DFT results

Calculations on the initial uptake of tetrakis(dimethylamido)hafnium after the inhibitor 3-hexyne (100 Pa; a layer with a one-molecule gap in each cell wherever it stays) on bare W(110) versus methylated amorphous SiO2 (a model of SiOCH), with 2.8 Si-CH3 and 1.4 OH per nm² (10 Pa precursor partial pressure) with transition-state theory on r2SCAN+rVV10 (no better than guessing on published processes) (remark: this method missed its lab check on sticking probabilities; first steps on ideal surfaces, not a film's selectivity; one patch of a glass that a learned potential made; the slab may have a lower form; this approach missed its lab check on selectivity; uptake on SiOCH may be too high; uptake on W(110) is rough) yield a log10 uptake rate on W(110) minus log10 uptake rate on SiOCH at 150 °C of -7.4, a log10 uptake rate on W(110) minus log10 uptake rate on SiOCH at 250 °C of -8.1 and a log10 uptake rate on W(110) minus log10 uptake rate on SiOCH at 350 °C of -8.4.